First-principles data

| Crystal | Symmetry | Case | Functional | Formation energy [eV per atom] |
|---|---|---|---|---|
| D019 Co$_3$Pt | - | - | r2SCAN | -0.12 |
| NiHfW$_3$O$_{12}$ | P2$_1$3, no. 198 | - | HSE06 | -2.33 |
| clinopyroxene CaZnGe$_2$O$_6$ | - | - | r2SCAN | -2.15 |
| Os$_3$Ge$_3$As$_4$ | R$\bar{3}$m, no. 166 | no spin | r²SCAN+rVV10 | -0.06 |